Calculated properties

## Au₄NpLaGe₄ (Cmmm, #65)
PBEsol results
enthalpy of formation: -0.2 eV atom⁻¹

## NbTiZr₂N₄ (P6̄m2, #187)
r²SCAN+rVV10 results
remark: doubtful: it includes the strain energy of another functional's geometry
enthalpy of formation: -1.8 eV atom⁻¹